Calculated properties

crystal & system & theory & remark & result \\
\hline
hafnon (HfO$_{4}$Si) & N$_{O}$ defect, net spin 2 μB at charge +3 and 1 μB at charge +2, in a metastable form at charge +2 & HISS & one charge is never the lowest (negative U); the same atoms are lower as another defect; the spin is unsure; such values missed their lab check & full width at half maximum of the emission band at 0 K for electron capture at charge +3 0.64 eV \\
gas-phase ligand-exchange reaction PtF$_{6}$ + SiH(CH$_{3}$)$_{3}$ → PtHF$_{5}$ + SiF(CH$_{3}$)$_{3}$ & - & ωB97X-D3(BJ) & a species has a lower, rearranged form & Pt-H distance (new bond, first product) 1.54 Å; Pt-H Mayer BO (bond formed, product 1) 0.87; Hirshfeld stockholder charge on the first product's platinum atom 0.90 e \\
reaction Al(CH3CH(CH2)CH3)(Cp)* → Al(CH3CH(CH2)CH3)* + (Cp)* on Al/Cu-terminated η2-CuAl(001) (axes b < c < a) & - & r2SCAN+rVV10//rev-vdW-DF2 & the same calculation in rev-vdW-DF2 missed its lab check & energy barrier for the surface reaction from the adsorbed initial state 0.25 eV \\
amorphous multicomponent oxide with In, Ga and Zn cations in a mole ratio of 2:1:3 & O atom (neighbours Zn at 1.94 Å (which has 4 O), Zn at 2.00 Å (4 O), In at 2.11 Å (5 O), In at 2.44 Å (4 O); 3.03 Å from the defect) at an O vacancy with one H 3.0 Å away (charge 0; as H on metal; the missing O was bonded to 2 In and 2 Zn; the metals nearest to the vacant site are In at 1.8 Å, Zn at 2.1 Å, Zn at 2.1 Å, Zn at 2.5 Å and Zn at 3.4 Å) & HSE06 on r2SCAN geometries & a learned potential made the glass; the structure isn't a minimum in HSE06; this form is never the stable one in HSE06 & s-like net spin within the atom's PAW radius 0.005 electrons; p-orbital spin population in the atom's PAW sphere 0.055 electrons \\